With transition-state theory on HSE06-D3(BJ)//r²SCAN+rVV10 with a ωB97M-V cluster correction, we obtain for the reaction PCl3(g) → PCl2* + Cl* (dissociative adsorption) at the two atoms of one dimer (bare Si and bare Si) on otherwise passivated Si(001)-(2×1):Cl surface (2.36 nm² cell) (remark: r2SCAN+rVV10 missed its lab check on barriers) a base-10 log of the elementary-step rate constant, in s⁻¹, from the adsorbed initial state at 1000 °C of 12.2.
With r²SCAN with semicore states, we obtain for a Ga atom (bonded to 4 O at 1.85 to 1.88 Å) (the higher in coupling of 2 such) in low-density a-InGaZnO₄ (ρ = 4.75 g/cm³) (defect-free, quenched sample 6) (remark: such values missed their lab check; a learned potential made the glass) a ⁷¹Ga NMR quadrupolar coupling parameter C_Q of 21.4 MHz.